Calculated properties

- SnWSSe3 (Pm): r2SCAN+rVV10 mean distance from the W site to its 6 nearest neighbours 2.509 Å
- PbRe3 (P4mm): DFT-PBEsol density of states within about 0.4 eV of the Fermi level 0.801 states/eV per atom
- Co4FeIn5 (P4/mmm), -0.8% uniaxial strain along [110]: DFT-PBEsol net magnetic moment 0.3 μB/atom
- Co4Ni5Pt (Amm2): DFT-HSE06 (remark: doubtful: the cells may be in different spin or electronic states, so their differences needn't come from the stated change) density of states within about 0.2 eV of the Fermi level 0.234 states/eV per atom, spin polarisation near the Fermi level -7.39 %, largest spin moment on one atom 2.265 μB
- IrIn2 (Fm-3m): MACE-MPA-0 (machine-learned potential) longitudinal speed of sound in a polycrystal 3.397 km/s, transverse speed of sound in a polycrystal 1.409 km/s, elastic Debye temperature 169.7 K
- AgAlNiTa (F-43m): SCAN density of states within about 0.2 eV of the Fermi level 0.465 states/eV per atom, mean Fermi velocity 4.698 10⁵ m/s
- HfN4Zn2Zr (P2/m): DFT-r2SCAN (remark: without LO-TO splitting) highest zone-center phonon frequency 653 cm-1
- Mn2NiPd (P4/nmm): DFT-PBEsol (remark: not the ground state) lowest optical phonon at the zone centre (negative if imaginary) 71.38 cm⁻¹
- SbTi2 (Pnma): DFT-HSE06 calculated band gap 0.0 eV
- BaBi2HfO6 (R3), +0.75% shear strain between [0001] and [1-100]: DFT-HSE06 calculated smallest direct gap 4.181 eV, energy relative to the unstrained cell 0.057 meV/atom, shear stress 0.049 GPa
- BaO6Sn4Sr (Amm2): DFT-r2SCAN formation energy -2.0 eV/atom
- FeMgPd6 (Fmm2): DFT-PBEsol volume 14 Å³/atom